First-principles data

Q: What does DFT (r2SCAN) give for IrRh3Al12 (Imm2, No. 44)?
A: The ΔE_f is -0.7 eV per atom.

Task: estimate the DFT (r2SCAN) result for ordered Hf4Al1.5Ga0.5S (P1, No. 1).
Answer: ΔE_f -0.7 eV per atom